{"formula": "Ru5FeTi4", "sg": "No. 123", "xc": "r²SCAN", "average Bader volume of Ti [Å^3]": 9.1, "average Bader volume of Fe [Å^3]": 10.8, "average Bader volume of Ru [Å^3]": 19.0}
{"formula": "Ba2TcF8", "sg": "C2/m", "xc": "r²SCAN", "average Bader volume of Ba [Å^3]": 24.6, "average Bader volume of Tc [Å^3]": 10.5, "average Bader volume of F [Å^3]": 16.5}
{"formula": "VOF", "sg": "Pmn21", "xc": "r2SCAN+U", "average Bader volume of V [Å^3]": 8.2, "average Bader volume of O [Å^3]": 12.8, "average Bader volume of F [Å^3]": 12.0}
{"formula": "TcBaO4Cl", "sg": "No. 12", "xc": "r²SCAN", "average Bader volume of Ba [Å^3]": 25.7, "average Bader volume of Tc [Å^3]": 11.1, "average Bader volume of O [Å^3]": 18.8, "average Bader volume of Cl [Å^3]": 38.1}
{"formula": "GaY2Se", "sg": "No. 63", "xc": "r²SCAN", "average Bader volume of Y [Å^3]": 17.1, "average Bader volume of Ga [Å^3]": 29.2, "average Bader volume of Se [Å^3]": 32.2}
{"formula": "GaKI2", "sg": "No. 8", "xc": "r2SCAN+rVV10", "average Bader volume of K [Å^3]": 21.8, "average Bader volume of Ga [Å^3]": 27.8, "average Bader volume of I [Å^3]": 53.3}
{"formula": "Ta2Rh9Cu", "sg": "P4/mmm", "xc": "r²SCAN", "average Bader volume of Ta [Å^3]": 11.9, "average Bader volume of Rh [Å^3]": 14.9, "average Bader volume of Cu [Å^3]": 10.8}
{"formula": "La2ONAt", "sg": "No. 12", "xc": "r2SCAN+rVV10", "average Bader volume of La [Å^3]": 21.6, "average Bader volume of O [Å^3]": 14.6, "average Bader volume of N [Å^3]": 18.4, "average Bader volume of At [Å^3]": 47.5}
{"formula": "ZrPt3Rb2S6", "sg": "No. 69", "xc": "r²SCAN", "average Bader volume of Rb [Å^3]": 28.6, "average Bader volume of Pt [Å^3]": 21.4, "average Bader volume of Zr [Å^3]": 12.3, "average Bader volume of S [Å^3]": 27.1}
{"formula": "Ga5Ir2Ba2", "sg": "No. 123", "xc": "r²SCAN", "average Bader volume of Ba [Å^3]": 30.0, "average Bader volume of Ir [Å^3]": 30.8, "average Bader volume of Ga [Å^3]": 22.5}
{"formula": "Cr3MgCaNa3Si8O24", "sg": "No. 3", "xc": "r2SCAN+U", "average Bader volume of Na [Å^3]": 7.8, "average Bader volume of Ca [Å^3]": 11.4, "average Bader volume of Mg [Å^3]": 4.5, "average Bader volume of Cr [Å^3]": 7.7, "average Bader volume of Si [Å^3]": 2.8, "average Bader volume of O [Å^3]": 14.2}
{"formula": "NpKTe2", "sg": "No. 166", "xc": "r2SCAN+rVV10", "average Bader volume of K [Å^3]": 22.4, "average Bader volume of Np [Å^3]": 24.1, "average Bader volume of Te [Å^3]": 50.4}
{"formula": "HfNaRbBr6", "sg": "No. 163", "xc": "r2SCAN+rVV10", "average Bader volume of Rb [Å^3]": 29.4, "average Bader volume of Na [Å^3]": 9.5, "average Bader volume of Hf [Å^3]": 12.5, "average Bader volume of Br [Å^3]": 42.7}
{"formula": "Cs2PbCu2Br6", "sg": "C2/m", "xc": "r2SCAN+rVV10", "average Bader volume of Cs [Å^3]": 41.1, "average Bader volume of Pb [Å^3]": 25.0, "average Bader volume of Cu [Å^3]": 15.9, "average Bader volume of Br [Å^3]": 39.4}
{"formula": "Sc4Ge2C", "sg": "I4/mmm", "xc": "r²SCAN", "average Bader volume of Sc [Å^3]": 11.5, "average Bader volume of Ge [Å^3]": 35.6, "average Bader volume of C [Å^3]": 15.6}
{"formula": "C6H3ClF3NO", "sg": "No. 14", "xc": "r2SCAN+rVV10", "average Bader volume of C [Å^3]": 8.0, "average Bader volume of H [Å^3]": 4.7, "average Bader volume of O [Å^3]": 17.6, "average Bader volume of N [Å^3]": 13.4, "average Bader volume of Cl [Å^3]": 29.8, "average Bader volume of F [Å^3]": 15.2}